First-principles data

With HSE06-D3(BJ)//r2SCAN+rVV10, we obtain for the reaction O-H* + Mo(PhEt)2 → O-Mo(PhEt)(PhEt·H)* (Mo(PhEt)2 = bis(ethylbenzene)molybdenum) at a full inhibitor layer of acetylacetone (enol) (bound by Hacac + OH* → C5H7O2* + H2O; 3.6 per nm²) on amorphous Al$_{2}$O$_{3}$ with 7.2 OH/nm² (1.11 nm² cell) (remark: not checked against measurements; a higher saddle may lie on the way; one patch of a glass that a learned potential made; the slab has a lower form) an energy of the transition state with respect to the separated reactants of 4.29 eV and a ΔE‡ shift of the TS level by the inhibitor (inhibited − uninhibited, best site on each) of 3.93 eV.